{"formula": "Nb3VO10", "sg": "Pm", "xc": "r2SCAN+D3(BJ)", "D_calc [g/cm3]": 4.744, "average nearest-neighbor distance [Å]": 1.795, "a [Å]": 6.534, "b [Å]": 3.737, "length of lattice vector c [Å]": 7.023, "β (conventional cell) [degrees]": 91.62}
{"formula": "Sn2HfSiO8", "sg": "Imm2", "xc": "GGA-PBEsol", "D_calc [g/cm3]": 7.113, "average nearest-neighbor distance [Å]": 1.903, "a [Å]": 6.571, "b [Å]": 6.589, "length of lattice vector c [Å]": 6.168, "mean Hf-site bond distance (CN = 6) [Å]": 2.065}
{"formula": "TiSSe", "sg": "P-3m1", "xc": "r2SCAN+D3(BJ)", "D_calc [g/cm3]": 4.293, "average nearest-neighbor distance [Å]": 2.456, "a [Å]": 3.465, "length of lattice vector c [Å]": 11.83, "mean Ti-site bond distance (CN = 6) [Å]": 2.481}
{"formula": "Mn3Pd2", "sg": "P4/mmm", "xc": "GGA-PBEsol", "remark": "not the ground state; doubtful", "D_calc [g/cm3]": 9.204, "average nearest-neighbor distance [Å]": 2.604, "a [Å]": 2.846, "length of lattice vector c [Å]": 16.82, "average first-shell bond length around the Pd site [Å]": 2.772}
{"formula": "MgPt2Al", "sg": "I4/mmm", "xc": "r²SCAN", "D_calc [g/cm3]": 12.42, "average nearest-neighbor distance [Å]": 2.700, "a [Å]": 4.095, "length of lattice vector c [Å]": 7.039, "mean Al-site bond distance (CN = 12) [Å]": 2.765}
{"formula": "Ga2PBi", "sg": "I-42d", "xc": "r²SCAN", "D_calc [g/cm3]": 6.219, "average nearest-neighbor distance [Å]": 2.472, "a [Å]": 5.903, "length of lattice vector c [Å]": 11.63, "mean Ga-site bond distance (CN = 4) [Å]": 2.554}
{"formula": "zinc tin arsenide", "sg": "R3m", "observed": "ZnSnAs2 (I-42d): density = 5.53 g/cm³ (298 K, pycnometry)", "xc": "r²SCAN", "D_calc [g/cm3]": 5.478, "average nearest-neighbor distance [Å]": 2.509, "a [Å]": 4.153, "length of lattice vector c [Å]": 20.33, "shortest Sn nearest-neighbor distance [Å]": 2.569}
{"formula": "MgTaPt6", "sg": "Cmmm", "xc": "r²SCAN", "D_calc [g/cm3]": 18.43, "average nearest-neighbor distance [Å]": 2.771, "a [Å]": 5.577, "b [Å]": 7.993, "length of lattice vector c [Å]": 5.562, "Ta–neighbour distance averaged over the 12 closest atoms [Å]": 2.795}
{"formula": "Na2TlTaSe4", "sg": "I-42m", "xc": "r²SCAN", "D_calc [g/cm3]": 5.544, "average nearest-neighbor distance [Å]": 2.679, "a [Å]": 7.408, "length of lattice vector c [Å]": 8.157, "mean Na-site bond distance (CN = 4) [Å]": 3.036}
{"formula": "A15 V3Au", "sg": "Pm-3n", "case": "-1.6% biaxial strain in the (110) plane", "xc": "r²SCAN", "D_calc [g/cm3]": 10.40, "average nearest-neighbor distance [Å]": 2.465, "minimum distance from V to its nearest neighbors [Å]": 2.381, "maximum first-shell bond length around vanadium [Å]": 3.015, "(110) out-of-plane strain [%]": 1.720}
{"formula": "CuAgCdSnS2Se2", "sg": "P1", "xc": "r²SCAN", "D_calc [g/cm3]": 5.311, "average nearest-neighbor distance [Å]": 2.404, "a [Å]": 5.840, "b [Å]": 5.852, "length of lattice vector c [Å]": 7.007, "Ag–neighbour distance averaged over the 4 closest atoms [Å]": 2.597}
{"formula": "In3GaN3Sb", "sg": "R3m", "xc": "r²SCAN", "D_calc [g/cm3]": 6.525, "average nearest-neighbor distance [Å]": 2.161, "a [Å]": 3.681, "length of lattice vector c [Å]": 37.60, "mean N-site bond distance (CN = 4) [Å]": 2.186}
{"formula": "SrO", "sg": "P42/mnm", "observed": "SrO (rock salt, Fm-3m): density = 5.009 g/cm³ (polycrystal)", "xc": "HSE", "D_calc [g/cm3]": 3.814, "average nearest-neighbor distance [Å]": 2.402, "a [Å]": 6.671, "length of lattice vector c [Å]": 4.055, "mean Sr-site bond distance (CN = 4) [Å]": 2.414}
{"formula": "niobium gallium carbide", "sg": "R-3m", "observed": "Nb2GaC (P63/mmc): density = 7.73 g/cm³ (theoretical density from lattice parameters)", "xc": "r²SCAN", "D_calc [g/cm3]": 7.606, "average nearest-neighbor distance [Å]": 2.347, "a [Å]": 3.149, "length of lattice vector c [Å]": 20.41, "mean Nb-site bond distance (CN = 3) [Å]": 2.178}
{"formula": "VRh2Ir", "sg": "Ama2", "xc": "r²SCAN", "D_calc [g/cm3]": 13.77, "average nearest-neighbor distance [Å]": 2.650, "a [Å]": 4.298, "b [Å]": 9.326, "length of lattice vector c [Å]": 5.402, "mean Ir-site bond distance (CN = 12) [Å]": 2.676}
{"formula": "MnCrB2", "sg": "Amm2", "xc": "r²SCAN", "D_calc [g/cm3]": 6.339, "average nearest-neighbor distance [Å]": 1.982, "a [Å]": 2.931, "b [Å]": 2.966, "length of lattice vector c [Å]": 7.747, "mean Mn-site bond distance (CN = 7) [Å]": 2.192}
{"formula": "cubic hafnium(IV) nitride", "case": "-3% uniaxial strain along [110]", "observed": "unstrained Hf3N4 (cubic (c-Hf3N4), I-43d): density = 13.06 g/cm³", "xc": "r²SCAN", "D_calc [g/cm3]": 13.17, "average nearest-neighbor distance [Å]": 2.169, "minimum distance from Hf to its nearest neighbors [Å]": 2.169, "maximum first-shell bond length around hafnium [Å]": 2.520, "mean transverse strain ε_trans [%]": 0.933}
{"formula": "Tl2SnSTe2", "sg": "P3m1", "xc": "r²SCAN", "D_calc [g/cm3]": 7.427, "average nearest-neighbor distance [Å]": 3.019, "a [Å]": 4.292, "length of lattice vector c [Å]": 11.42, "mean Tl-site bond distance (CN = 6) [Å]": 3.238}
{"formula": "Cd3As2O8", "sg": "P-1", "xc": "r²SCAN", "D_calc [g/cm3]": 5.519, "average nearest-neighbor distance [Å]": 1.812, "a [Å]": 5.447, "b [Å]": 5.492, "length of lattice vector c [Å]": 7.017, "mean Cd-site bond distance (CN = 4) [Å]": 2.239}
{"formula": "Co6Zn3SnPb2", "sg": "Immm", "xc": "r²SCAN", "D_calc [g/cm3]": 10.86, "average nearest-neighbor distance [Å]": 2.586, "a [Å]": 4.266, "b [Å]": 6.055, "length of lattice vector c [Å]": 12.82, "Sn–neighbour distance averaged over the 8 closest atoms [Å]": 2.581}
{"formula": "Ga3AlSbAs3", "sg": "Amm2", "xc": "r²SCAN", "D_calc [g/cm3]": 4.965, "average nearest-neighbor distance [Å]": 2.483, "a [Å]": 4.101, "b [Å]": 8.201, "length of lattice vector c [Å]": 11.59, "Sb–neighbour distance averaged over the 4 closest atoms [Å]": 2.590}
{"formula": "LuScTi4Co6", "sg": "I4/mmm", "xc": "r²SCAN", "D_calc [g/cm3]": 7.370, "average nearest-neighbor distance [Å]": 2.594, "a [Å]": 4.304, "length of lattice vector c [Å]": 18.61, "Sc–neighbour distance averaged over the 14 closest atoms [Å]": 2.927, "Lu–neighbour distance averaged over the 14 closest atoms [Å]": 2.929}
{"formula": "PrFeSi", "sg": "P4/nmm", "observed": "a = 4.072, c = 6.927 Å (PbFCl type)", "xc": "GGA-PBEsol", "D_calc [g/cm3]": 7.124, "average nearest-neighbor distance [Å]": 2.503, "a [Å]": 3.987, "length of lattice vector c [Å]": 6.594, "mean Fe-site bond distance (CN = 4) [Å]": 2.305}
{"formula": "Nb4TaCN4", "sg": "P-6m2", "xc": "r²SCAN", "D_calc [g/cm3]": 9.403, "average nearest-neighbor distance [Å]": 2.219, "a [Å]": 2.969, "length of lattice vector c [Å]": 14.36, "mean Ta-site bond distance (CN = 6) [Å]": 2.223}
{"formula": "VWRhAg", "sg": "Pmmm", "xc": "GGA-PBEsol", "D_calc [g/cm3]": 12.83, "average nearest-neighbor distance [Å]": 2.682, "a [Å]": 3.692, "b [Å]": 3.890, "length of lattice vector c [Å]": 4.016, "mean Ag-site bond distance (CN = 12) [Å]": 2.735}
{"formula": "Mo3In", "sg": "Cmmm", "xc": "r²SCAN", "D_calc [g/cm3]": 9.900, "average nearest-neighbor distance [Å]": 2.707, "a [Å]": 3.226, "b [Å]": 4.623, "length of lattice vector c [Å]": 9.058, "mean Mo-site bond distance (CN = 14) [Å]": 2.966}
{"formula": "MnAlTe", "sg": "F-43m", "xc": "GGA-PBEsol", "remark": "not the ground state", "D_calc [g/cm3]": 5.297, "average nearest-neighbor distance [Å]": 2.773, "a [Å]": 6.405, "mean Al-site bond distance (CN = 8) [Å]": 2.773}
{"formula": "Zn3SnSeTe3", "sg": "P4/mmm", "xc": "r²SCAN", "D_calc [g/cm3]": 6.495, "average nearest-neighbor distance [Å]": 2.707, "a [Å]": 4.145, "length of lattice vector c [Å]": 11.56, "mean Zn-site bond distance (CN = 6) [Å]": 2.898}
{"formula": "Y2PtCuAl4", "sg": "Amm2", "xc": "r²SCAN", "D_calc [g/cm3]": 6.104, "average nearest-neighbor distance [Å]": 2.623, "a [Å]": 6.830, "b [Å]": 4.224, "length of lattice vector c [Å]": 10.27, "mean Y-site bond distance (CN = 13) [Å]": 3.163}
{"formula": "CaCdBi2S4Br2", "sg": "C2/m", "xc": "r²SCAN", "D_calc [g/cm3]": 5.378, "average nearest-neighbor distance [Å]": 2.669, "a [Å]": 13.13, "b [Å]": 4.060, "length of lattice vector c [Å]": 9.946, "β (conventional cell) [degrees]": 90.11}
{"formula": "monoclinic BaCO3", "sg": "P21/m", "case": "at 8 GPa", "observed": "BaCO3 (witherite, Pnma) at ambient pressure: density = 4.291 g/cm³", "xc": "r²SCAN", "D_calc [g/cm3]": 5.425, "average nearest-neighbor distance [Å]": 1.570, "minimum distance from C to its nearest neighbors [Å]": 1.282, "maximum first-shell bond length around carbon [Å]": 1.287, "volumetric change [%]": -23.02}
{"formula": "Mg2Ag2PdSn", "sg": "Cm", "xc": "GGA-PBEsol", "D_calc [g/cm3]": 7.710, "average nearest-neighbor distance [Å]": 2.805, "Pd–neighbour distance averaged over the 8 closest atoms [Å]": 2.819, "Ag–neighbour distance averaged over the 8 closest atoms [Å]": 2.847}